At the PBEsol level, GaSbSeTe2 (Imm2) (+1% uniaxial strain along [001]) shows a lattice constant a of 4.107 Å, a lattice constant b of 5.989 Å, a lattice constant c of 21.64 Å, a density of 6.559 g/cm³, a mean distance to the nearest neighbour of 2.891 Å and a shortest distance from Ga to its first shell of neighbours of 2.803 Å.
According to PBEsol, monoclinic In<sub>3</sub>Ga<sub>2</sub>As<sub>2</sub>Sb<sub>3</sub> (Cm) (-1.5% uniaxial strain along [100]) has a lattice constant a of 14.31 Å, a lattice constant b of 4.375 Å, a lattice constant c of 10.69 Å, a density of 5.681 g/cm³, a mean distance to the nearest neighbour of 2.582 Å and a shortest distance from As to its first shell of neighbours of 2.469 Å.